RPBE on r²SCAN geometries predicts that K diffusing by the vacancy mechanism in NiAl (Pm-3m) (on the Al sublattice, in a pair with one Al vacancy) (remark: the same calculation in r2SCAN missed its lab check) has an E_a for diffusion at constant c_v of 1.29 eV.